DFT results

MnAlSi (Pnma), conduction electrons
functional: HSE06 + spin-orbit coupling
absolute Seebeck coefficient S(T = 300 K) at doping level N = 1e+18 cm⁻³: -552 uV/K
absolute Seebeck coefficient S(T = 300 K) at doping level N = 1e+19 cm⁻³: -355 uV/K
absolute Seebeck coefficient S(T = 300 K) at doping level N = 1e+20 cm⁻³: -175 uV/K
absolute Seebeck coefficient S(T = 300 K) at doping level N = 1e+21 cm⁻³: -87 uV/K

lead tetraborate (Pmn2_1), conduction electrons
functional: r²SCAN + spin-orbit coupling
absolute Seebeck coefficient S(T = 300 K) at doping level N = 1e+21 cm⁻³: -15 uV/K

TlDyS2 (R-3m), conduction electrons
functional: HSE06
absolute Seebeck coefficient S(T = 300 K) at doping level N = 1e+18 cm⁻³: -594 uV/K
absolute Seebeck coefficient S(T = 300 K) at doping level N = 1e+19 cm⁻³: -396 uV/K
absolute Seebeck coefficient S(T = 300 K) at doping level N = 1e+20 cm⁻³: -204 uV/K
absolute Seebeck coefficient S(T = 300 K) at doping level N = 1e+21 cm⁻³: -58 uV/K

BaMgSnSb2 (Cmc2_1), conduction electrons
functional: HSE06 + spin-orbit coupling
absolute Seebeck coefficient S(T = 300 K) at doping level N = 1e+18 cm⁻³: -3 uV/K

ZrGeTeSe3 (Cmc2_1), mobile holes (h⁺)
functional: HSE06 + spin-orbit coupling
absolute Seebeck coefficient S(T = 300 K) at doping level N = 1e+21 cm⁻³: 17 uV/K

CaS3O10 (P2_1/c), conduction electrons
functional: HSE06 + spin-orbit coupling
absolute Seebeck coefficient S(T = 300 K) at doping level N = 1e+21 cm⁻³: 2 uV/K

ZrSe5 (Cmcm), conduction electrons
functional: r²SCAN + spin-orbit coupling
remark: The undoped crystal's own electrons and holes change the coefficient by 10 μV/K or more up to 10¹⁸ per cm³ at 300 K, up to 10¹⁹ at 600 K and up to 10²⁰ at 900 K, and the second set's often at heavier doping and lower temperature too. Those values hang on the gap, and on giving electrons and holes the same relaxation time. r2SCAN usually makes a gap too narrow. HSE06 gives these bands a gap of 0.19 eV
absolute Seebeck coefficient S(T = 300 K) at doping level N = 1e+21 cm⁻³: -18 uV/K

Sr2Pb (Pnma), mobile holes (h⁺)
functional: r²SCAN + spin-orbit coupling
remark: The undoped crystal's own electrons and holes change the coefficient by 10 μV/K or more up to 10¹⁹ per cm³ at 600 K and up to 10²⁰ at 900 K, and the second set's often at heavier doping and lower temperature too. Those values, of which some even have their sign reversed, hang on the gap, and on giving electrons and holes the same relaxation time. r2SCAN usually makes a gap too narrow. HSE06 gives these bands a gap of 0.12 eV
absolute Seebeck coefficient S(T = 300 K) at doping level N = 1e+21 cm⁻³: 23 uV/K